First-principles data

According to MACE-MPA-0 (machine-learned potential), As2 Ba2 Ca1 Cd2 Mg1 Sb2 (Cm) has a mean atomic volume of 30 Å³/atom.
According to TPSS, LiLuPdSi (F-43m) (remark: doubtful: it includes the strain energy of another functional's geometry) has a formation energy of -0.7 eV/atom.
According to r²SCAN, Nb2 Pd1 (I4/mcm) (remark: doubtful: two programs disagree under PBEsol) has an imaginary refractive index (589 nm) of 4.213.
At the GGA-PBEsol level, Ge1 Mg2 O6 Ti1 (C2/m) (1/1 superlattice) shows a harmonic average of the effective mass of holes over crystal directions of 0.976 m0.